Compound; Space group; Case; Method; Surface energy σ [J/m²]
NbSn2(11-20) surface; P6_222, hexagonal; -; r²SCAN; 1.15
La3YSc4O12; Pm; (121) surface; r²SCAN; 1.30